BaSrZnWO6 [F-43m, no. 216] by LDA (remark: doubtful: the cell and its end members may not have kept one structure) → formation energy referenced to the Fm-3m phases of Sr2ZnWO6 and Ba2ZnWO6 5.085 meV per atom